{"formula": "Sr2Rh3Zn", "sg": "R-3m", "xc": "DFT (r2SCAN)", "magnetization M [μ_B/atom]": 0.0}